First-principles data

- Al4GaInN2P4 in Cm: PBEsol formation energy per atom -0.55 eV atom⁻¹
- ZrSnO$_4$ in C2/c, monoclinic: SevenNet-0 (machine-learned potential) formation energy per atom -2.47 eV atom⁻¹
- CaCo6Sb4 in P-6m2: HSE06 mean density of states in a window of roughly ±0.4 eV centred on E$_F$ 0.233 states/eV per atom, spin polarisation of the electronic states near the Fermi level 21.39 %, maximum atom-resolved spin moment 1.775 Bohr magnetons
- Zr6AlAs2, (10-10) film, about 13 Å thick (on the ordered crystal's own axes), with Sc for the outermost Zr: PBEsol electron work function 3.22 eV